HSE06 run on KCsSe₃ (space group #36) (remark: doubtful: it includes the strain energy of another functional's geometry) finished: energy of mixing from Cs2Se3 and K2Se3 in the Cmc21 structure = 0.298 meV/atom